DFT results

[r2SCAN+rVV10] orthorhombic Sr4AsS2 (Cmcm, #63): average net Bader charge per Sr atom = 1.38 e, average net Bader charge per As atom = -2.07 e, average net Bader charge per S atom = -1.57 e
[r2SCAN+U] monoclinic Li3NiIn2O6 (C2/m, #12): average net Bader charge per Li atom = 0.91 e, average net Bader charge per Ni atom = 1.41 e, average net Bader charge per In atom = 1.88 e, average net Bader charge per O atom = -1.32 e
[r2SCAN meta-GGA] orthorhombic La2PtGa3 (Pmm2, #25): average net Bader charge per La atom = 1.55 e, average net Bader charge per Pt atom = -1.49 e, average net Bader charge per Ga atom = -0.54 e
[r2SCAN meta-GGA] YScO3 (Pnma): average net Bader charge per Y atom = 2.22 e, average net Bader charge per Sc atom = 2.08 e, average net Bader charge per O atom = -1.43 e
[r2SCAN meta-GGA] cubic Laves phase HfFe2: average net Bader charge per Hf atom = 1.30 e, average net Bader charge per Fe atom = -0.65 e
[r2SCAN meta-GGA] hexagonal TiWP (P-62m, #189): average net Bader charge per Ti atom = 1.39 e, average net Bader charge per W atom = 0.05 e, average net Bader charge per P atom = -1.44 e
[r2SCAN meta-GGA] orthorhombic Sc2Zn3Ge3 (Pmmm, #47): average net Bader charge per Sc atom = 1.45 e, average net Bader charge per Zn atom = -0.18 e, average net Bader charge per Ge atom = -0.79 e
[r2SCAN meta-GGA] tetragonal Ta3W2Ru (P4/mmm, #123): average net Bader charge per Ta atom = 0.89 e, average net Bader charge per W atom = -0.72 e, average net Bader charge per Ru atom = -1.22 e
[r2SCAN+U+rVV10] Rb2MnBr4 (I4/mmm): average net Bader charge per Rb atom = 0.86 e, average net Bader charge per Mn atom = 1.36 e, average net Bader charge per Br atom = -0.77 e
[r2SCAN meta-GGA] rhombohedral Pt4Ag (R-3m, #166): average net Bader charge per Pt atom = -0.05 e, average net Bader charge per Ag atom = 0.21 e
[r2SCAN meta-GGA] monoclinic FeCo2 (C2/m, #12): average net Bader charge per Fe atom = 0.22 e, average net Bader charge per Co atom = -0.11 e
[r2SCAN meta-GGA] tetragonal TiFe3Rh4 (P4/mmm, #123): average net Bader charge per Ti atom = 1.53 e, average net Bader charge per Fe atom = 0.62 e, average net Bader charge per Rh atom = -0.85 e
[r2SCAN+U] monoclinic Na2Mn(PO4)F (P21/c, #14): average net Bader charge per Na atom = 0.89 e, average net Bader charge per Mn atom = 1.60 e, average net Bader charge per P atom = 3.87 e, average net Bader charge per O atom = -1.60 e, average net Bader charge per F atom = -0.86 e
[r2SCAN meta-GGA] Sc7Te (Cmcm): average net Bader charge per Sc atom = 0.33 e, average net Bader charge per Te atom = -1.88 e
[r2SCAN+U] orthorhombic CuMg2F6 (Cmce, #64): average net Bader charge per Cu atom = 1.44 e, average net Bader charge per Mg atom = 1.81 e, average net Bader charge per F atom = -0.84 e
[r2SCAN meta-GGA] MnFe2Co (I4/mmm): average net Bader charge per Mn atom = 0.43 e, average net Bader charge per Fe atom = -0.01 e, average net Bader charge per Co atom = -0.41 e